DFT results

According to PET-OMAD-S (machine-learned potential), Nb6PtAu (Pm-3) has a formation energy of -0.29 eV/atom.
According to PBE0, Pb_In in InGaAl2O6 (Cm) (1 out of 4) has a computed widest gap near the Fermi level of 2.046 eV, a computed gap between filled and empty levels of 1.535 eV, a net spin moment of the cell of 1 μB and a largest spin moment on one atom of 0.154 μB.
According to r2SCAN meta-GGA, a (10-10)-oriented surface of wurtzite aluminium nitride (slab thickness = 10.8 Å) has an ionization energy of 5.82 eV. Measurements on AlN (P63mc) find an ionisation energy of 9.5 eV (air-exposed epitaxial film, unchanged after sputter and anneal, synchrotron ARUPS).
At the PET-OMAD-S (machine-learned potential) level, the (11-20) surface of MgCdTe2 (R3m) (4.6 Å film) shows a surface energy of 0.27 J/m2.
According to DFT (PBE), the (100) surface of In4GaBi5 (I-4m2) (7.2 Å film) has a mean distance to the nearest neighbour of 2.913 Å, a distance between the film's outermost nuclei of 5.398 Å and a shortest distance between two atoms of 2.788 Å.
According to r2SCAN meta-GGA, P substituting for Si (next to 1 Ge and 3 Sn) in Si2GeSn (R3m) (1 in 14) has a lattice constant a of 4.088 Å, a lattice constant c of 20.05 Å, a mean distance from the doped site to its 4 nearest neighbours of 2.522 Å and a change in volume per atom of -0.373 %.
At the r2SCAN meta-GGA level, Pb_Al in Sc3AlN4 (I4/mmm) (1 out of 4) shows a lattice constant a of 4.478 Å, a lattice constant c of 8.942 Å, a mean distance from the doped site to its 6 nearest neighbours of 2.395 Å and a change in volume per atom of 4.053 %.
At the r2SCAN meta-GGA level, neutral V_Ga in InGaTe2 (R-3m) (28 atoms per supercell, pure elements as reference) shows a formation energy of -0.08 eV.